Computed values

monoclinic ZrO2, tungsten substitutional on zirconium (WZr), charge +2, atom: Zr with 7 O at 2.04 to 2.22 Å, 4.0 Å from the defect | r2SCAN ΔSCF (remark: such values missed their lab check, which had only other elements) | core-level Zr 3d binding-energy shift (relative to the perfect crystal) 0.49 eV | initial-state part of the Zr 3d shift (relative to the perfect crystal) 0.50 eV | final-state (screening) part of the Zr 3d shift (relative to the perfect crystal) -0.01 eV